DFT results

amorphous 1:3:2 indium-gallium-zinc oxide, O atom (bonded to 1 In, 1 Ga and 1 Zn; 3.26 Å from the defect) at an O vacancy (charge 0; the missing O was bonded to 1 In and 2 Ga; nearest metals Ga at 1.5 Å, Ga at 1.6 Å, In at 2.7 Å, Zn at 3.3 Å and In at 3.5 Å)
functional: HSE06 on r²SCAN geometries
remark: such values missed their lab check; a learned potential made the glass
quadrupole coupling C_Q of ¹⁷O: 4.95 MHz

a-InGaZnO4 (cooling rate 3 K/ps), O atom (bonded to 3 In and 1 Ga; 3.70 Å from the defect) at interstitial H (charge +1; as a hydroxyl; nearest metals Zn at 2.5 Å, In at 2.6 Å, Ga at 2.9 Å, Zn at 2.9 Å and Zn at 3.1 Å)
functional: r2SCAN meta-GGA
remark: such values missed their lab check; a learned potential made the glass; includes a lasting rearrangement of the glass; the sign means little, as η is near 1
quadrupole coupling C_Q of ¹⁷O: -2.00 MHz
field-gradient asymmetry η: 0.92

SiH* on Ir(211)
functional: r²SCAN+rVV10//rev-vdW-DF2
remark: the same calculation in rev-vdW-DF2 missed its lab check
formation energy (against SiH4(g) and H2(g)): -3.22 eV

Ru(0001) with a quarter monolayer of atomic oxygen adsorbed at hcp hollows in a (2×2) arrangement, C atom (bonded to 3 H and N; one of 2 alike) of intact adsorbed SiH3(NMe2), adsorbate coverage of 0.99 per nm²
functional: r²SCAN+rVV10
remark: at best metastable, as a reacted form is lower
shortest bond length C-H: 1.09 Å
longest bond length C-H: 1.10 Å
bond length C-N: 1.49 Å
height above the adsorbate-free surface's top heavy atom: 1.9 Å

the gas-phase dissociation BCl2(OSiMe3) → BCl2 + OSiMe3
functional: r²SCAN-D4//ωB97X-D3(BJ)
remark: not checked against measurements
bond dissociation energy at 0 K: 6.14 eV

clean TiN(100), O atom (in OH; bonded to H, and to Ti of the surface; donating an H bond to O; one of 2 alike) of reacted H2O2 (split into 2 × OH (on Ti)), adsorbate coverage of 0.86 per nm²
functional: PBEsol ΔSCF on r²SCAN+rVV10 geometries
remark: its lab check passed, but had no case like this; other products may be lower
core-level O 1s binding energy (from the Fermi level, calibrated to one measured line): 530.57 eV

low quartz (SiO2), O(i), charge +1, spin 1/2, about C1 symmetry, nucleus: O with 1 O at 1.31 Å and 1 Si at 1.78 Å, with the most spin
functional: HSE06 hybrid DFT
net p spin on the atom (in its PAW sphere): 0.397 electrons

pristine Cu(111), reaction Ru(tmm)(CO)3 → Ru(tmm)(CO)2* + CO* (Ru(tmm)(CO)3 = tricarbonyl(trimethylenemethane)ruthenium) at a full inhibitor layer of iodoethane (bound by EtI → C2H5* + I*; 2.7 per nm²), less one molecule per cell,, slab cell with a surface area of 1.48 nm²
functional: r²SCAN+rVV10
remark: the inhibitors move aside, over an unknown barrier
reacting Ru-C distance at the transition state: 2.45 Å
reacting C-Cu distance at the transition state: 1.88 Å

wurtzite GaN, Mn(Ga), charge -1, spin 5/2, about C3v symmetry, nucleus: N with 3 Ga at 1.90 to 1.91 Å and 1 Mn at 2.08 Å, 2.08 Å from the atom with the most spin
functional: r²SCAN on HSE06 geometries
remark: in a test radical the isotropic part was over 25% off the all-electron value
isotropic ¹⁴N hyperfine coupling a: 2.23 MHz
axial ¹⁴N hyperfine coupling b (A∥ = a + 2b): 0.35 MHz

NH2 adsorbed on Mo(110), with half a layer of O in threefold hollows (2×1), coverage 0.89 per nm², intact
functional: RPBE
shortest bond from adsorbate N to surface Mo: 2.19 Å

zinc-blende AlP (No. 216), Sn(P), q = -1, no scattering by free electrons or holes
functional: PBEsol (partly with r²SCAN force constants) + T-matrix and Boltzmann transport
remark: the same calculation in r2SCAN missed its lab check on dopants that give free carriers; the defect's scattering is probably a little low
lattice thermal conductivity at 300 K (1e17 defects/cm³): 82.0 W/(m K)
lattice thermal conductivity at 300 K (1e18 defects/cm³): 77.7 W/(m K)
lattice thermal conductivity at 300 K (1e19 defects/cm³): 63.0 W/(m K)
lattice thermal conductivity at 300 K (1e20 defects/cm³): 36.2 W/(m K)
lattice thermal conductivity at 300 K (1e21 defects/cm³): 13.1 W/(m K)

L12 ScPd3 (Pm-3m), r2SCAN structure
functional: HSE06 + Boltzmann transport with a constant mean free path
remark: not checked against measurements
transverse orbital magnetoresistance Δρ/ρ (averaged over three axes, with field times mean free path at 100 T nm): 0.27 %
transverse orbital magnetoresistance Δρ/ρ (averaged over three axes, with field times mean free path at 1000 T nm): 15 %
longitudinal orbital magnetoresistance Δρ/ρ (averaged over three axes, with field times mean free path at 100 T nm): 0.17 %
longitudinal orbital magnetoresistance Δρ/ρ (averaged over three axes, with field times mean free path at 1000 T nm): 8.6 %